TiTa2Nb2 (C2/m) by r2SCAN => width of the photon-energy interval showing hyperbolic behaviour 0.00 eV, C* 6, CIELAB L* 75, CIELAB a* 6, CIE 1976 colour parameter b* -1, minimum plasma energy over polarizations 5.66 eV
InTi3Se6 (Cm) by r2SCAN+rVV10 => width of the photon-energy interval showing hyperbolic behaviour 0.13 eV, C* 9, CIELAB L* 61, CIELAB a* 7, CIE 1976 colour parameter b* 5, minimum plasma energy over polarizations 0.64 eV